{"compound": "La3As2S", "space_group": "Immm, No. 71", "method": "HSE", "elastic Debye temperature [K]": 303.7}
{"compound": "Ag2MgSnS3Se", "space_group": "Cm, No. 8", "method": "GGA-PBEsol", "elastic Debye temperature [K]": 206.2}
{"compound": "RbRhS2", "space_group": "R3m", "method": "GGA-PBEsol", "elastic Debye temperature [K]": 325.6}
{"compound": "HfPtNi2", "space_group": "P4/mmm, No. 123", "method": "GGA-PBEsol", "elastic Debye temperature [K]": 364.4}
{"compound": "Zr3Pt3GeSi2", "space_group": "Imm2, No. 44", "method": "PET-OMat-S (machine-learned potential)", "elastic Debye temperature [K]": 322.9}
{"compound": "ZrIn2Ga", "space_group": "I4/mmm, No. 139", "method": "HSE", "elastic Debye temperature [K]": 346.1}
{"compound": "Cd2AgGaTe4", "space_group": "I-42m, No. 121", "method": "r²SCAN", "elastic Debye temperature [K]": 171.8}
{"compound": "Hf2GeSiO8", "space_group": "C2/m, No. 12", "method": "GGA-PBEsol", "elastic Debye temperature [K]": 607.3}
{"compound": "ZrIrCu", "space_group": "Cmcm", "method": "GGA-PBEsol", "elastic Debye temperature [K]": 318.7}
{"compound": "BaNiAs", "space_group": "P-6m2, No. 187", "method": "GGA-PBEsol", "elastic Debye temperature [K]": 251.5}
{"compound": "Sn2CSi5", "space_group": "Cmm2, No. 35", "method": "GGA-PBEsol", "elastic Debye temperature [K]": 401.7}
{"compound": "YNbP2", "space_group": "R-3m", "method": "GGA-PBEsol", "elastic Debye temperature [K]": 471.4}
{"compound": "K2AlInO4", "space_group": "P2/m", "method": "GGA-PBEsol", "elastic Debye temperature [K]": 517.0}
{"compound": "RbZnAs", "space_group": "P63/mmc, No. 194", "method": "LDA", "elastic Debye temperature [K]": 261.3}
{"compound": "Na2ScO6I", "space_group": "R-3, No. 148", "method": "SOGGA", "elastic Debye temperature [K]": 560.6}
{"compound": "CuAl2PSe2", "space_group": "I-4m2", "method": "GGA-PBEsol", "elastic Debye temperature [K]": 345.4}
{"compound": "BeZnS2", "space_group": "I-42d, No. 122", "method": "GGA-PBEsol", "elastic Debye temperature [K]": 482.6}
{"compound": "InSi2", "space_group": "R-3m", "method": "GGA-PBEsol", "elastic Debye temperature [K]": 301.2}
{"compound": "PtSe", "space_group": "P42/mmc, No. 131", "method": "GGA-PBEsol", "elastic Debye temperature [K]": 178.9}
{"compound": "Mg3Zn4S5Se2", "space_group": "R3m, No. 160", "method": "GGA-PBEsol", "elastic Debye temperature [K]": 300.7}
{"compound": "aluminium niobate", "space_group": "Pnc2, No. 30", "method": "GGA-PBEsol", "elastic Debye temperature [K]": 615.7}
{"compound": "Al3N2P", "space_group": "P3m1, No. 156", "method": "GGA-PBEsol", "elastic Debye temperature [K]": 669.2}
{"compound": "CaCdYZn", "space_group": "P4mm, No. 99", "method": "GGA-PBEsol", "elastic Debye temperature [K]": 260.6}
{"compound": "TiWAl", "space_group": "Fmm2, No. 42", "method": "GGA-PBEsol", "elastic Debye temperature [K]": 375.8}
{"compound": "Cu2Sn2AsBiSb2", "space_group": "C2, No. 5", "method": "GGA-PBEsol", "elastic Debye temperature [K]": 175.1}
{"compound": "CaLa2Mg", "space_group": "P4/mmm, No. 123", "method": "GGA-PBEsol", "elastic Debye temperature [K]": 193.3}
{"compound": "K2AlO2F", "space_group": "P-3m1, No. 164", "method": "GGA-PBEsol", "elastic Debye temperature [K]": 549.9}
{"compound": "W10AgAu", "space_group": "C2/m", "method": "GGA-PBEsol", "elastic Debye temperature [K]": 259.6}
{"compound": "Al6NP5", "space_group": "Pmm2", "method": "PET-OMat-S (machine-learned potential)", "elastic Debye temperature [K]": 563.0}
{"compound": "MgZn2Al2O6", "space_group": "R3m", "method": "GGA-PBEsol", "elastic Debye temperature [K]": 543.3}
{"compound": "tungsten triselenide", "space_group": "Pbcm, No. 57", "method": "GGA-PBEsol", "elastic Debye temperature [K]": 96.95}
{"compound": "Sn6SiC", "space_group": "P3m1, No. 156", "method": "optB88-vdW", "elastic Debye temperature [K]": 221.2}